Calculated properties

1. hydroxylated MgO(111), with 13.1 bridging OH per nm², Mg atom (in C5H5MgO3; bonded to C, and to 3 O of the surface) of the adsorbed product of the step O-Mg(C5H5)* + O3 → O-Mg(C5H5O3)* (earlier: MgCp2 binds at O-H and loses Cp as CpH), coverage 1.09 per nm²: r2SCAN ΔSCF on r2SCAN+rVV10 geometries (remark: its lab check passed, but had no case like this; the product may have lower forms) core-level Mg 2p3/2 binding-energy shift (relative to the substrate's own line) 0.65 eV, initial-state part of the Mg 2p3/2 shift (relative to the substrate's own line) 0.69 eV, final-state (screening) part of the Mg 2p3/2 shift (relative to the substrate's own line) -0.04 eV